We ran DFT (r2SCAN) on Sc2Ti2N3 (space group C2/m, No. 12) and found that its D_calc is 4.50 g/cm^3, its energy above the convex hull of competing phases is 41 meV per atom, its atomisation energy per atom is 6.37 eV/atom and its density of states at the Fermi level is 0.38 per eV per atom.
We ran r2SCANh on ordered BaHf0.125Ti0.875O3 (space group I4mm, No. 107) and found that its magnetization M is 0.0 μB/atom.
We ran r2SCAN+rVV10 on In2BiSe (space group I41/amd, No. 141) and found that its magnetization M is 0.0 μB/atom.
When the (110) surface of Gd3GaO (space group Pm-3m) is calculated with DFT (r2SCAN), the work function Φ is 2.8 eV.
We ran DFT (r2SCAN) on ScZr3 (space group P63/mmc) and found that its volume is 24 Å³ per atom.
We ran r2SCANh on Ga2GeSe (space group I-42d, No. 122) and found that its volume is 24 Å³ per atom.
We ran DFT (r2SCAN) on CuAl5 (space group Cmcm, No. 63) and found that its theoretical VBM–CBM gap is 0.0 eV.
When the (001) surface of Ti4InC2 (space group Cmcm, No. 63) is calculated with DFT (r2SCAN), the γ_surf is 1.7 J/m².
We ran DFT (PBEsol) on Tm6Ni2Sn (space group Immm, No. 71) and found that its volume is 23 Å³ per atom.
When Ga4C3 (space group R-3m, No. 166) is calculated with r2SCAN with the gap of HSE06, with independent particles, the extinction coefficient κ of the film at a wavelength of 365 nm is 0.40 and the index of refraction of the film at 365 nm is 3.85.
We ran r2SCAN+rVV10 on Li3YIn4 (space group R32) and found that its volume is 22 Å³ per atom.
We ran HSE06+D3 on AuSeO3 (space group P-1, No. 2) and found that its magnetization M is 0.0 μB/atom.